r2SCAN run on Mn3Ga2Al2 (space group C2/m, no. 12) finished: quadrupole coupling size (Al) = 2.20 MHz, highest NQR line (Al) = 0.656 MHz
r2SCAN run on Sc7Zr2 (space group P-31m, no. 162) finished: volume = 24.4 Å³ per atom
r2SCAN run on MoNi5 (space group P-62m, no. 189) finished: unscreened plasma energy of free electrons = 3.19 eV, least unscreened plasma energy over polarisations = 3.08 eV, sunlight absorbed by an opaque piece = 34 %, daylight through a 10 nm film = 11 %, width of hyperbolic range = 0.00 eV, mean interband ε2 from 800 to 2500 nm = 64
r2SCAN run on YMgAl4 (space group Immm) finished: elastic constant (C44) = 50.8 GPa, elastic constant (C55) = 58.3 GPa, elastic constant (C66) = 63.3 GPa